tetragonal V₄CrFe (space group P4/mmm), (001) in-plane biaxial strain of +1% by HSE06 => DOS within ~0.2 eV of EF 0.442 states/eV per atom, strain-induced change in total energy 3.722 meV/atom, avg. in-plane stress (+ = tension) 4.605 GPa
orthorhombic Cs₂Li₄AsSb (space group Pmm2) by r2SCAN+D4 => lowest Γ-point phonon frequency excluding acoustic modes (imaginary reported as negative) 29.79 cm^-1
tetragonal BaHgBiH (space group P4/nmm) by PBEsol => average volume per atom 24.7 A^3/atom
V2CAl (space group R-3m) by PBEsol => incompressibility 175 GPa; vs experimental value: V2CAl (MAX 211): bulk modulus 201 GPa (anvil cell compression)
Cd3ZnSe2Te2 (space group P3m1) by PBEsol (remark: without LO-TO splitting) => top zone-centre optical mode 192 cm^-1
CuPt-ordered Ga₂PAs (space group R3m) by PET-MAD-S 1.6+D3(BJ) (machine-learned potential) => E_f -0.47 eV/atom
SnSi2Ge3 (space group I-4m2), +2% uniaxial strain along [001], other dimensions held by PBEsol => strain-induced change in total energy 3.341 meV/atom, uniaxial stress (tension positive) 2.280 GPa
rhombohedral Ba₂AuAs (space group R-3m) by PBEsol (remark: doubtful) => ε∞ (isotropic average) 13.14, long-wavelength refractive index n∞ averaged over polarisation directions 3.626
hexagonal Nb₂CSi (space group P6₃/mmc) by PET-OMAD-S (machine-learned potential) => E_f -0.64 eV/atom
triclinic Ba₂Ga₂TaNbO₁₀ (space group P-1), (001) in-plane biaxial strain of +2.4% by r²SCAN => first-shell Nb bond distance (max.) 2.025 Å, strain component in the direction normal to (001) -1.496 %
trigonal GaSF (space group P3m1) by rVV10 => average volume per atom 19.7 A^3/atom
rhombohedral Hf₂PSe₂ (space group R-3m) by r2SCAN+D3(BJ) (remark: without LO-TO splitting) => top zone-centre optical mode 378 cm^-1
tetragonal Na₂AuH₅ (space group I4mm) by PBEsol+D3 => average volume per atom 11.6 A^3/atom
coesite (silica) by HSE06 => theoretical energy gap 7.71 eV; vs experimental value: SiO2 (phase not stated): band gap 9.0 eV (300 K)
IrPtCuGa (space group F-43m) by PET-OMAD-S (machine-learned potential) => longitudinal sound velocity vl (polycrystalline) 4.257 km/s, shear sound speed (polycrystalline) 1.941 km/s, Debye temperature from elastic constants 274.2 K
tetragonal LaIrAs (space group I4₁md), (100) in-plane biaxial strain of +2% by PBEsol => lowest Γ-point phonon frequency excluding acoustic modes (imaginary reported as negative) 59.21 cm^-1
tetragonal Be₂CuGaSe₄ (space group I-42m) by HSE06 => lowest Γ-point phonon frequency excluding acoustic modes (imaginary reported as negative) 96.53 cm^-1
tetragonal ZrIr₂Pd (space group P4/mmm), cell parameters taken from ZrIr₂Ni by BEEF-vdW => bulk resistivity × MFP, basal plane 8.167 10⁻¹⁶ Ω m², (ρλ)_c 10.64 10⁻¹⁶ Ω m²
MoV2N (space group P4/nmm) by LDA => DOS within ~0.2 eV of EF 0.695 states/eV per atom
orthorhombic Mg₂Hg₂Te₃Se (space group Fmm2) by HSE06 => maximum zone-centre phonon frequency ω_max of the modelled cell 269.0 cm^-1, E_mix (ref. MgHgTe₂ and MgHgSe₂, both P-4m2) 6.513 meV/atom
monoclinic Rb₂PbCd₂S₄ (space group C2/m) by HSE06 => theoretical minimum direct energy gap 2.802 eV
trigonal Cu₃Te₂ (space group P-3m1) by HSE06 => DOS within ~0.2 eV of EF 0.293 states/eV per atom
rhombohedral KNa₂Cu₃P₂ (space group R-3m) by HSE06 => electron effective mass 0.33 mₑ
orthorhombic Ta₄NbMo₂ (space group Cmmm) by PET-OMat-S (machine-learned potential) => shear sound speed (polycrystalline) 2.302 km/s, Debye temperature from elastic constants 293.8 K
Al5PAs3Sb (space group R3m) by PBEsol (remark: without LO-TO splitting) => top zone-centre optical mode 427 cm^-1
trigonal In₂Ga₂PAs₃ (space group P3m1) by vdW-DF3-opt2 (remark: without LO-TO splitting) => top zone-centre optical mode 312 cm^-1
rhombohedral ZnGeO₃ (zinc metagermanate) (space group R32), cell parameters taken from ZnSnO₃ by r²SCAN => theoretical energy gap 1.44 eV
monoclinic Nb₄Co₃Ir₅ (space group P2/m) by LDA => net magnetization 0.00 μ_B/atom
Ca2Ge (space group Fm-3m), +1.5% biaxial strain in the (001) plane by LDA => theoretical minimum direct energy gap 0.522 eV
rhombohedral Mg₂Cd₂S₃Se (space group R3m) by r2SCAN+rVV10 => theoretical energy gap 1.79 eV
orthorhombic Ti₂Si (space group Immm) by mBEEF => DOS within ~0.2 eV of EF 0.659 states/eV per atom, Fermi velocity averaged over the Fermi surface 2.910 10⁵ m/s
trigonal DyMn₂O₆ (space group P-31m) by HISS => maximum local spin moment 5.508 Bohr magnetons